With PBE0-D3(BJ), we obtain for the gas-phase reaction Al(N(CH3)2)F2 → AlHF2 + CH3NCH2 (remark: not checked against measurements) a ΔH_298K of reaction of 185.5 kJ mol⁻¹ and a ΔS$_{rxn}$ (298 K, 1 bar) of 167 J/(mol K).
With rev-vdW-DF2, we obtain for the surface reaction SiCl$_{4}$_ads → SiCl$_{3}$_ads + Cl_ads on single-crystal Mo(321) (remark: further bonds break past the saddle) a stretched Si-Cl bond length in the TS geometry (bond breaking) of 2.17 angstrom, an abs(ν$_{imag}$) at the TS, rigid slab of 61 cm^-1, a Bader charge on the adsorbate in the transition state (net) of -0.42 e and a ZPVE correction to the forward barrier height of -0.03 eV.